Calculations on a neutral As monovacancy (site 3 of 4) in orthorhombic In4Al3As4Sb3 (Imm2) (28-atom cell, from the pure elements) with HSE06 (remark: doubtful: it includes the strain energy of another functional's geometry) yield a defect formation enthalpy ΔH_f of 2.65 eV.
With PET-OMat-S (machine-learned potential), we obtain for a neutral Y-on-Mg antisite defect in orthorhombic MgY2S4 (magnesium yttrium sulfide) (Cmc21) (28-atom cell, from the pure elements) a defect formation enthalpy ΔH_f of -1.43 eV.
With r2SCAN+rVV10, we obtain for a neutral La monovacancy (14-fold site) in hexagonal La-Co-Zn compound La6CoZn2 (P-62m) (27-atom cell, from the pure elements) (remark: doubtful: it includes the strain energy of another functional's geometry) a defect formation enthalpy ΔH_f of 1.56 eV.
With HSE06, we obtain for a neutral Ni monovacancy (11-fold site) in tetragonal Ni5GeSi (P4/mmm) (28-atom cell, from the pure elements) (remark: doubtful: it includes the strain energy of another functional's geometry) a defect formation enthalpy ΔH_f of 1.41 eV.
Calculations on a neutral P monovacancy (site 3 of 5) in monoclinic InAl5P5Sb (Cm) (36-atom cell, from the pure elements) with optPBE-vdW yield a defect formation enthalpy ΔH_f of 4.04 eV.
Calculations on a neutral Ag monovacancy in tetragonal Pd-Ag-Cu compound Pd2AgCu5 (I4/mmm) (32-atom cell, from the pure elements) with HSE06 (remark: doubtful: it includes the strain energy of another functional's geometry) yield a defect formation enthalpy ΔH_f of 0.84 eV.
With PET-MAD-S 1.6 (machine-learned potential), we obtain for a neutral Pt monovacancy (next to 3 Al, 4 Pt, 3 Sc and 1 Y) in hexagonal Y-Sc-Pt-Al compound YScPt4Al2 (P-6m2) (32-atom cell, from the pure elements) a defect formation enthalpy ΔH_f of 2.30 eV.
Calculations on a neutral Mo-on-Se antisite (site 4 of 4) in NbWMo2Se8 (Imm2) (24-atom cell, from the pure elements) with r2SCAN (remark: doubtful: it includes the strain energy of another functional's geometry) yield a defect formation enthalpy ΔH_f of 3.73 eV.
With r2SCAN, we obtain for a neutral Y-on-La antisite defect (site 5 of 5) in tetragonal La-Y-Sc compound La12Y3Sc (P4/mmm) (32-atom cell, from the pure elements) a defect formation enthalpy ΔH_f of 0.09 eV.
With r2SCAN, we obtain for a neutral Se vacancy (site 1 of 3) in La8As3Se5 (R-3m) (32-atom cell, from the pure elements) a defect formation enthalpy ΔH_f of 5.16 eV.
Calculations on a neutral Li monovacancy in tetragonal LiAg3Br4 (lithium silver bromide) (I-42m) (32-atom cell, from the pure elements) with PBEsol yield a defect formation enthalpy ΔH_f of 3.15 eV.
Calculations on a neutral Sc monovacancy in rhombohedral ScHfN2 (scandium hafnium nitride) (R-3m) (28-atom cell, from the pure elements) with r2SCAN yield a defect formation enthalpy ΔH_f of 3.59 eV.
Calculations on a neutral Zr monovacancy in orthorhombic ZrNbSb (zirconium niobium antimonide) (Pnma) (24-atom cell, from the pure elements) with SOGGA11 (remark: doubtful: it includes the strain energy of another functional's geometry) yield a defect formation enthalpy ΔH_f of 2.18 eV.
Calculations on a neutral H interstitial in BaYZn2Ge2 (P63/mmc) (36-atom cell, from the pure elements) with PBEsol yield a defect formation enthalpy ΔH_f of -0.75 eV.
With vdW-DF-C09, we obtain for a neutral Sn-on-Pt antisite defect in monoclinic ordered SnPtS3.5Te0.5 (Cm) (24-atom cell, from the pure elements) (remark: doubtful: it includes the strain energy of another functional's geometry) a defect formation enthalpy ΔH_f of -0.11 eV.
Calculations on a neutral Se monovacancy (site 3 of 3) in monoclinic PtNb2Se6 (platinum niobium selenide) (C2/m) (27-atom cell, from the pure elements) with rVV10 yield a defect formation enthalpy ΔH_f of 1.73 eV.